Computed values

monoclinic TaCs2S3 (C2/m)
functional: DFT-HSE06
theoretical minimum direct band gap: 1.58 eV